Calculations on Se-site Sb (Sb_Se) (next to 3 Hf) in ordered Hf₀.₇₅Ti₀.₂₅Se₁.₅Te₀.₅ (P2/m) (1 in every 24 substituted) with optB88-vdW (remark: doubtful: it includes the strain energy of another functional's geometry) yield a substitution energy of 2.45 eV.
Calculations on Co-site Fe (Fe_Co) in MgTl₂CoF₆ (Fm-3m) (1 in every 4 substituted) with HSE06 yield a M_tot per cell of 13 μB and a highest spin moment of any atom of 3.737 μB.
Calculations on a NaCa₃Bi₂H(010) slab (Immm) (slab thickness = 9.4 Å) with LDA yield an ionization potential (IP) of 2.53 eV.
Calculations on a neutral Ir vacancy defect (Vac_Ir) in NbIrCo₄ (F-43m) (simulation box of 24 atoms) with r²SCAN yield an average outward breathing displacement of the defect's nearest neighbours of 0.007 Å and a largest displacement of a host atom of 0.027 Å.
With MACE-MPA-0 (machine-learned potential), we obtain for KInSe (Cmcm) a lowest optical phonon frequency at Γ (imaginary shown as negative) of 38.66 1/cm.
With PBEsol+U, we obtain for a neutral Ag vacancy defect (Vac_Ag) (5-fold site) in Ag₃MnP₂O₈ (P-1) (simulation box of 42 atoms) a M_tot per cell of 11 μB and a highest spin moment of any atom of 3.818 μB.
With r2SCAN+SOC, we obtain for a Ti₃W₂Zn(110) slab (P4/mmm) (slab thickness = 6.7 Å) a theoretical energy gap of 0.00 eV.
With r²SCAN, we obtain for a Pb₃SeTe₂(010) slab (C2/c) (slab thickness = 6.7 Å) a mean nearest-neighbour distance of 3.068 Å, an extent of the slab's atomic coordinates along the surface normal of 4.588 Å and a shortest nearest-neighbor distance of 2.995 Å.
With r²SCAN, we obtain for a neutral Li-on-Ni antisite in Li3SbNi2O6 (C2/m) (36-atom cell) a M_tot per cell of 9 μB and a highest spin moment of any atom of 1.658 μB.
With PBEsol, we obtain for Pt-site Co (Co_Pt) in MnPtCu₂ (P4/mmm) (1 in every 8 substituted) an electronic density of states near the Fermi level (within about 0.4 eV) of 0.409 states/eV per atom, a near-EF spin polarization of -23.40 %, a M_tot per cell of 36.45 μB and a highest spin moment of any atom of 3.818 μB.
Calculations on TiNiAl₆ (C2/m) with rVV10 yield a theoretical energy gap of 0.00 eV.
Calculations on the (11-20) surface of LaPtBi (P63mc) (9.4 Å film) with r²SCAN yield an ionization potential (IP) of 3.99 eV.
With r2SCAN+SOC, we obtain for Ta₃Mo₅ (Im-3m) an electronic density of states near the Fermi level (within about 0.4 eV) of 0.555 states/eV per atom.
Calculations on a Sc₃Ru₂Au(101) slab (P4/mmm) (slab thickness = 12.3 Å) with HSE06 yield a theoretical energy gap of 0.00 eV.
With BEEF-vdW, we obtain for the (110) surface of IrNiCu4 (P4/mmm) (9.2 Å film) an electronic density of states near the Fermi level (within about 0.2 eV) of 1.063 states/eV per atom.
Calculations on Pt2Cu5 (C2/c) with PBEsol yield an electronic density of states near the Fermi level (within about 0.4 eV) of 0.440 states/eV per atom, a GH of 57.41 GPa, an aggregate Young's modulus Y (VRH) of 157.1 GPa, a ν (Hill average) of 0.368, a speed of sound (longitudinal, polycrystalline) of 4.533 km/s and a transverse acoustic velocity vT in polycrystalline form of 2.069 km/s.
Calculations on Ag₂SeS₃Ta₂O₁₄ (Pm) with r2SCAN+D3(BJ) yield a ΔEf of -1.64 eV/atom.
Calculations on Pt3Ag2 (I4/mmm) with TASK yield an electronic density of states near the Fermi level (within about 0.2 eV) of 1.009 states/eV per atom.
Calculations on Hf₂WTiC₄ (R3m) with PBEsol yield a ΔEf of -0.73 eV/atom.
Calculations on Ge substituting for S in 1T-HfS2 (P-3m1) (12.5% Ge) with r2SCAN+D3(BJ) yield a unit cell dimension a of 3.624 Å, a c-axis lattice parameter of 5.741 Å, an avg. dopant–NN distance (3 neighbors) of 2.758 Å and a volume change per atom of -2.692 %.
With r²SCAN, we obtain for a Ta₃V₂C₅(110) slab (I4/mmm) (slab thickness = 6.5 Å) a mean nearest-neighbour distance of 2.088 Å, an extent of the slab's atomic coordinates along the surface normal of 4.546 Å and a shortest nearest-neighbor distance of 1.964 Å.
Calculations on Si-site Nb (Nb_Si) in diplatinum silicide (I4/mmm) (1 in every 8 substituted) with PBEsol yield a substitution energy of 2.12 eV.
With r²SCAN, we obtain for FeNiCu2 (P4mm) an electronic density of states near the Fermi level (within about 0.2 eV) of 0.535 states/eV per atom, a mean magnitude of the group velocity on the Fermi surface of 4.960 10⁵ m/s, a near-EF spin polarization of -49.98 % and a highest spin moment of any atom of 2.934 μB.
With r²SCAN, we obtain for La₃CoGa₃Sn₂ (P-62m) an electronic density of states near the Fermi level (within about 0.2 eV) of 0.453 states/eV per atom.
Calculations on an ordered Sr₀.₈Ca₀.₂S(100) slab (I4/mmm) (slab thickness = 4.2 Å) with r2SCAN+rVV10 yield an ionization potential (IP) of 4.83 eV.
Calculations on ordered W₀.₅Mo₀.₅SeTe (Cm) with GW (G0W0@r2SCAN) yield a theoretical energy gap of 1.25 eV.
Calculations on a neutral Te vacancy defect (Vac_Te) (site 3 of 3) in ZrMoSeTe₃ (P3m1) (vs. pure elements, 24 atoms/cell) with r²SCAN (remark: doubtful: it includes the strain energy of another functional's geometry) yield a defect formation enthalpy ΔHf of 1.33 eV.
With PET-OMat-S (machine-learned potential), we obtain for Cu-site Pd (Pd_Cu) in AgCuIn₄ (Cccm) (1 in every 6 substituted) a substitution energy of -1.19 eV.
With MACE-MPA-0 (machine-learned potential), we obtain for Na₂Li₂HfO₄ (P-1) an average volume per atom of 12.4 Å³/atom.
Calculations on a neutral Co antisite on the Fe site (Co_Fe) in Mg₂FeCo₃ (R-3m) (simulation box of 24 atoms) with r²SCAN yield an average outward breathing displacement of the defect's nearest neighbours of 0.000 Å and a largest displacement of a host atom of 0.012 Å.
With LDA, we obtain for a TiMo₂(110) slab (I4/mmm) (slab thickness = 8.8 Å) an electronic density of states near the Fermi level (within about 0.2 eV) of 0.935 states/eV per atom.
With SCAN, we obtain for Pt-site Au (Au_Pt) in BaPtN (P4₂/mmc) (1 in every 8 substituted) an electronic density of states near the Fermi level (within about 0.4 eV) of 0.324 states/eV per atom.